Simulation summary

crystal & symmetry & case & theory & remark & result \\
\hline
triclinic MgCd$_2$Se$_3$ & P1, #1 & Bi$_{\mathrm{Se}}$ center (site 1 of 6), on 1 of 12 sublattice sites & GAM & doubtful: it includes the strain energy of another functional's geometry & substitution energy E$_{sub}$ 2.9 eV \\
rhombohedral Ca$_2$LaBiO$_6$ & R-3, #148 & - & HSE06 hybrid DFT & - & cell volume per atom 15 Å^3/atom \\
hexagonal Hf$_4$ZnGaN$_2$ & P-6m2, #187 & V$_{\mathrm{Ga}}^{0}$ center, 32-atom cell, μ$_i$ = μ$_i$(pure element) & DFT (PBEsol) & - & E$_{form}$ 3.2 eV \\
monoclinic Rb$_2$PbSnGeSe$_4$ & Cm, #8 & - & HSE06 hybrid DFT & - & ΔE$_f$ -0.7 eV/atom \\